Calculated properties

1. BaPd$_{2}$S$_{4}$Sn (I$\bar{4}$2m, No. 121): DFT-r2SCAN density of states at the Fermi level 0.22 per eV per atom